{"formula": "Ba2SrCu3O6", "sg": "No. 12", "xc": "MACE-MPA-0 (machine-learned potential)", "formation energy [eV/atom]": -1.74}
{"formula": "K2SnH6", "sg": "No. 164", "xc": "DFT-LDA", "volume [Å³/atom]": 12.9}
{"formula": "Mo6Sn2O", "sg": "No. 225", "xc": "r²SCAN+rVV10", "volume [Å³/atom]": 15.4}
{"formula": "HfMoGe4", "sg": "No. 12", "xc": "HSE06 hybrid DFT", "volume [Å³/atom]": 16.3}
{"formula": "SnSi7", "sg": "P-4m2", "case": "+0.5% biaxial strain in the (001) plane", "xc": "GFN1-xTB (tight binding)", "energy relative to the unstrained cell [meV/atom]": 0.395, "mean in-plane stress, positive in tension [GPa]": 0.578}
{"formula": "Ca4HgO5", "sg": "No. 87", "xc": "DFT-LDA", "calculated smallest direct gap [eV]": 1.795}
{"formula": "Be4Se3O", "sg": "No. 215", "case": "-1% uniaxial strain along [110]", "xc": "GGA-PBEsol", "remark": "without LO-TO splitting", "highest zone-center phonon [cm-1]": 651}
{"formula": "AlHfPtPd", "sg": "No. 216", "xc": "GGA-PBEsol", "formation energy [eV/atom]": -0.95}
{"formula": "SnWSe2Te2", "sg": "No. 156", "xc": "r²SCAN+rVV10", "volume [Å³/atom]": 25.8}
{"formula": "IrRhCdPb", "sg": "F-43m", "case": "on the lattice of IrRhCdGa", "xc": "OFR2", "density of states within about 0.2 eV of the Fermi level [states/eV per atom]": 0.568, "mean Fermi velocity [10⁵ m/s]": 4.272}
{"formula": "Ag2CdSnSe4", "sg": "I-42m", "xc": "GAM", "remark": "without LO-TO splitting", "highest zone-center phonon [cm-1]": 203}
{"formula": "Rb2NbF4", "sg": "No. 139", "xc": "GGA-PBEsol", "formation energy [eV/atom]": -2.25}